We ran PBEsol on GaAl₂N₃ (I4/mmm) (-2.25% biaxial strain in the (100) plane) and found that its Voigt–Reuss–Hill shear modulus is 220.1 GPa, its Young's modulus (Voigt–Reuss–Hill average) is 528.6 GPa, its total energy per atom referenced to zero strain is 18.66 meV/atom, its mean biaxial stress (tension positive) is -15.37 GPa and its Poisson's ratio (Voigt–Reuss–Hill average) is 0.201.